Compound  Space group  Method  Shear modulus μ [GPa]  Young's modulus E [GPa]  observed
monoclinic W2Mn3Ni3Li4O16  Cm, no. 8  r²SCAN+U  70  177  -
hexagonal OsMn  P-6m2, no. 187  r2SCAN  107  275  -
SrCuO2  Cmcm  r²SCAN+U+rVV10  49  127  -
perovskite MgKF3  -  r2SCAN  51  127  shear modulus = 48.75 GPa (cubic perovskite, 293 K, Hill average of single-crystal elastic constants, ultrasonic pulse)
monoclinic VTcOF5·4H2O  P2_1, no. 4  r²SCAN+U+rVV10  30  73  -
monoclinic Ni8La15O32  Cm, no. 8  r2SCAN  71  183  -
Ag2CdSiTeS3  Cm  r2SCAN  16  44  -
cubic AsTe  Fm-3m, no. 225  r2SCAN  24  65  -
cubic BiPd2Li  Fm-3m, no. 225  r²SCAN+rVV10  17  49  -
B1 BiY  -  r²SCAN+rVV10  37.3  92.9  -
monoclinic MoCrLaCaO6  Pc, no. 7  r²SCAN+U  85  220  -
trigonal Ga3Mn2  P-3m1, no. 164  r2SCAN  51  125  -
tetragonal SnZrLi  P4/nmm, no. 129  r2SCAN  31  82  -
tetragonal Mo2SrO4  I4_1/amd, no. 141  r²SCAN+U  18  51  -
triclinic PbAg2P2O7  P-1, no. 2  r2SCAN  11  31  -
rock-salt MgSe  Fm-3m  r2SCAN  47  113  -
orthorhombic ZnMg2P2  Ibca, no. 73  r2SCAN  37  94  -
orthorhombic Al8Ag3Ca3  Immm, no. 71  r2SCAN  46  113  -
Cu3Ga3Te4Se2  C2  r²SCAN+rVV10  29  75  -
hexagonal NbS  P-6m2, no. 187  r2SCAN  106  269  -
MgMn2I6  P-31m  r²SCAN+U+rVV10  11  27  -
BiSc2O2  I4/mmm  r2SCAN  36  94  -
rhombohedral SnIn2ZnO6  R3, no. 146  r²SCAN+rVV10  71  188  -
orthorhombic Ag2GeSeS2  Cmc2_1, no. 36  r²SCAN+rVV10  12  33  -
rhombohedral TaZrC2  R-3m, no. 166  r2SCAN  208.8  503  -
monoclinic MoNb2Ti3  P2_1/m, no. 11  r2SCAN  46  126  -
trigonal SnSb2Te3  P-3m1, no. 164  r²SCAN+rVV10  8  22  -
rhombohedral Cr3Fe2MgO8  R3m, no. 160  r²SCAN+U  70  186  -
Zr2Si  I4/mcm  r2SCAN  95.2  230  -
HoGaO3  Pnma  r2SCAN  96  250  -
FeSbTe  P21/c  r2SCAN  63  145  -
cubic MgCu6O8  Fm-3m, no. 225  r2SCAN  40  109  -